Calculated properties

Q: What does r²SCAN give for tetragonal MgHfIn2 (P4/mmm)?
A: The occupation n_5d per Hf atom is 3.1, the occupied Hf 5d band center relative to the Fermi level is -1.90 eV, the occupation n_5s per In atom is 1.2, the occupied In 5s band center relative to the Fermi level is -5.99 eV, the occupation n_5p per In atom is 2.6 and the occupied In 5p band center relative to the Fermi level is -3.15 eV.

Task: estimate the r²SCAN result for monoclinic HfNb8 (C2/m).
Answer: interband ε_2 at 3 eV 18 and interband ε_2 at 5 eV 17

Q: What does r2SCAN+rVV10 give for C6H9Cl3O (P21/c)?
A: The m*_h,b is 43 m0 and the effective hole mass along a direction tilted 18° from the c axis is 43 m0.

Q: What does r²SCAN give for trigonal GdAg2InO4 (P-3m1)?
A: The m_h* (ab plane) is 1.4 m0 and the hole effective mass along [001] is 2.7 m0.

Q: What does r²SCAN give for tetragonal Ru2VGa (P4/mmm)?
A: The formation energy per atom is -0.5 eV per atom.

Q: What does r2SCAN+rVV10 give for monoclinic La4RhSe2S (P2/m)?
A: The shear modulus of elasticity is 30.4 GPa, the Young's modulus is 79.6 GPa, the Poisson's ratio ν is 0.31, the density is 6.45 g/cm3, the hydrostatic bulk modulus is 68.0 GPa and the A^U is 0.71.

Q: What does r2SCAN+rVV10 give for cubic Li3TaS4 (P-43m)?
A: The B/G is 1.75, the longitudinal sound velocity is 2.92 km/s, the S-wave velocity V_S is 1.66 km/s, the mean sound velocity v_m is 1.85 km/s, the T_D is 183 K and the minimal lattice thermal conductivity (k_min) is 0.39 W/(m K).

Q: What does r²SCAN give for La2SeF4 (R-3m)?
A: The band-gap shift per unit pressure is 48.5 meV/GPa, the calculated hydrostatic deformation potential of the gap (dE_g/dlnV) is -4.75 eV, the calculated slope of the minimum direct gap vs. ln(V/V_0) is -4.75 eV and the hydrostatic bulk modulus is 97.9 GPa.

Q: What does r2SCAN+U give for triclinic V3Mo(PO4)6 (P1)?
A: The B_0 is 62 GPa.

Task: estimate the r²SCAN result for orthorhombic IrAl2 (Cmcm).
Answer: electronic density of states N(E_F) with SO coupling 0.18 per eV per atom and binding energy per atom relative to free atoms (SOC included) 5.39 eV per atom

Task: estimate the r2SCAN+U shifted to the HSE06 gap result for CaFe3Ti4O12 (Im-3).
Answer: long-wavelength index of refraction 2.43, high-frequency dielectric constant 5.89, refractive index n (λ = 589 nm) 2.65, direct absorption onset at α = 1 μm⁻¹ 2.34 eV, calculated optical absorption onset relative to E_g 0.32 eV and direct absorption onset at α = 10 μm⁻¹ 2.77 eV

Task: estimate the r²SCAN result for tetragonal Ca2AgZn3Sn4 (P-4m2).
Answer: free-carrier plasma frequency 4.46 eV, r.m.s. Fermi speed 8.64 ×10⁵ m/s, ρ·λ 23.1 ×10⁻¹⁶ Ω m², smallest intraband plasma frequency 2.45 eV, largest principal plasma frequency 5.17 eV and ρλ along the most favorable axis 17.6 ×10⁻¹⁶ Ω m²